{"formula": "nitrogen on the oxygen site near the interface of a-Al2O3 on a-InGaZn4O7", "case": "distance to interface 1 = 1.0 Å, in a-InGaZn4O7, nearest neighbors 1 × Al, 2 × Ga, 1 × Zn", "xc": "HISS", "remark": "one site in one model; a nearby site is lower; a lower state of another sort isn't counted; includes a wider rearrangement of the stack; not converged with the cell's size; an unsure charge correction; the same calculation in HSE06 missed its lab check", "transition level above valence band of amorphous InGaZn4O7 (+5/+2) [eV]": 1.35}
{"formula": "carbon on the oxygen site near the interface of a-HfO2 on a-InGaZn4O7", "case": "within non-crystalline InGaZn4O7, 3.7 Å from interface no. 1", "xc": "r2SCAN meta-GGA", "remark": "one site in one model; one charge is only metastable; the glass itself may hold the carrier; a nearby site is lower; a lower state of another sort isn't counted; includes a wider rearrangement of the stack; an unsure charge correction; the same calculation in HSE06 missed its lab check", "transition level above valence band of amorphous InGaZn4O7 (+6/+4) [eV]": -0.60}